{"formula": "SrF2(111)", "case": "reaction Sr* + 2 F* + SiBr4(g) → Sr vacancy + SrFBr(g) + SiFBr3(g) at a top Sr atom (originally bonded to 7 F), 1.29 nm² cell", "xc": "rev-vdW-DF2//r2SCAN+rVV10", "remark": "r2SCAN+rVV10 missed its lab check on which materials etch", "ΔE_overall per atom removed [eV]": 5.40}
{"formula": "CuCl(110) surface", "case": "reaction Cu* + Cl* + HNMe2(g) → Cu vacancy + Cu(NMe2)(g) + HCl(g) at a top Cu atom (originally bonded to 3 Cl), 1.60 nm² cell", "xc": "HSE06-D3(BJ)//r2SCAN+rVV10", "remark": "r2SCAN+rVV10 missed its lab check on which materials etch; the whole slab distorted, so it may not be the real surface", "ΔE_overall per atom removed [eV]": 4.55}
{"formula": "InF3(01-12)", "case": "reaction In* + 3 F* + iPrOH(g) → In vacancy + InF2(OiPr)(g) + HF(g) at a top In atom (originally bonded to 6 F), 1.17 nm² cell", "xc": "r2SCAN+rVV10", "remark": "this method missed its lab check on which materials etch", "ΔE_overall per atom removed [eV]": 5.21}
{"formula": "SnF4(001) surface", "case": "reaction Sn* + 4 F* + 2 H2(g) → Sn vacancy + SnH2F2(g) + 2 HF(g) at a top Sn atom (originally bonded to 6 F), 1.65 nm² cell", "xc": "r2SCAN+rVV10", "remark": "this method missed its lab check on which materials etch", "ΔE_overall per atom removed [eV]": 5.12}
{"formula": "HfO2(-111) (monoclinic, chlorinated surface, 9.2 Cl/nm²)", "case": "reaction Hf* + 4 Cl* + 2 CF3COOH(g) → Hf vacancy + HfCl2(CF3COO)2(g) + 2 HCl(g) at a top Hf atom (originally bonded to 4 O and 3 Cl), 1.31 nm² cell", "xc": "ωB97M-V//r2SCAN+rVV10", "remark": "r2SCAN+rVV10 missed its lab check on which materials etch; includes the strain of a crowded layer; may include a rearrangement of the surface", "ΔE_overall per atom removed [eV]": 1.79}
{"formula": "HfF4(-111)", "case": "reaction Hf* + 4 F* + 3 C2H6(g) → Hf vacancy + HfF(C2H5)3(g) + 3 HF(g) at a top Hf atom (originally bonded to 6 F), 1.78 nm² cell", "xc": "rev-vdW-DF2//r2SCAN+rVV10", "remark": "r2SCAN+rVV10 missed its lab check on which materials etch", "ΔE_overall per atom removed [eV]": 9.63}
{"formula": "crystalline BaF2", "sg": "Fm-3m", "case": "etch reaction BaF2(s) + H2(g) → BaHF(g) + HF(g)", "xc": "HSE06-D3(BJ)//r2SCAN+rVV10", "remark": "only r2SCAN+rVV10 has a lab check's verdict", "ΔE_overall per atom removed [eV]": 6.24}
{"formula": "crystalline CuBr", "sg": "F-43m", "case": "etch reaction CuBr(s) + HCl(g) → CuCl(g) + HBr(g)", "xc": "r2SCAN+rVV10", "ΔE_overall per atom removed [eV]": 2.87}